First-principles data

At the rev-vdW-DF2 level, CHCCCH adsorbed on Si-terminated IrSi(011) (axes b < a < c) shows a d(C_ads–Si_surf), shortest of 1.85 Å, a d(C_ads–Ir_surf), shortest of 2.09 Å, a d$_{max}$(C-H) within the adsorbate of 1.10 Å and a longest C–C bond in the adsorbed species of 1.39 Å.

According to optB88-vdW//r²SCAN+rVV10, RuO4 adsorbed on a full inhibitor layer of pyridine (bound by pyridine → pyridine*; 2.5 per nm²) on bare ruthenium(0001) (A = 1.57 nm² per cell) (remark: not checked against measurements) has an adsorption energy of the intact molecule, negative when bound of -2.38 eV.